First-principles data

Ti3Nb2CN4 [C2/m] / SCAN / electronic density of states near the Fermi level (within about 0.4 eV) 0.390 states/eV per atom
HfZrCSb [P-3m1], neutral vacancy on the Hf sublattice (VHf), 32-atom supercell / SG4 / electronic density of states near the Fermi level (within about 0.4 eV) 0.469 states/eV per atom